Computed values

CsMgZn3P3 (Pmm2) by PBEsol -> reciprocal of the direction-averaged inverse hole effective mass 0.365 m₀
cadmium metaniobate (CdNb$_2$O$_6$) (C2/m) by r2SCAN -> reciprocal of the direction-averaged inverse hole effective mass 1.213 m₀, Hill shear modulus 49.31 GPa, Hill-averaged Young's modulus 129.5 GPa, Poisson's ratio (Voigt–Reuss–Hill average) 0.313, polycrystalline P-wave velocity 5.780 km s⁻¹, polycrystalline shear wave velocity 3.014 km s⁻¹
Al$_8$C$_2$S$_3$O$_5$ (P1) by r2SCAN -> reciprocal of the direction-averaged inverse hole effective mass 2.211 m₀, E$_{mix}$ (ref. Al$_4$CO$_4$ and Al$_4$CS$_4$, both Cmc21) 98.86 meV atom⁻¹
Ba$_4$SnGeO$_8$ (Pm) by GAM (remark: doubtful) -> reciprocal of the direction-averaged inverse hole effective mass 1.576 m₀
WSe3O12 (R-3) by EV93 -> reciprocal of the direction-averaged inverse hole effective mass 2.391 m₀
Cu2TeSe3 (Cc) by PBEsol (remark: doubtful: the gap is so narrow that the bands may be inverted) -> reciprocal of the direction-averaged inverse hole effective mass 0.564 m₀
Cs$_2$AgAuBr$_5$Cl (Fmm2) by r2SCAN -> reciprocal of the direction-averaged inverse hole effective mass 0.331 m₀, E$_{mix}$ (ref. Cs$_2$AgAuCl$_6$ and Cs$_2$AgAuBr$_6$, both I4/mmm) 2.96 meV atom⁻¹
InAl$_4$As$_4$Sb (Cm) by PBEsol -> reciprocal of the direction-averaged inverse hole effective mass 0.218 m₀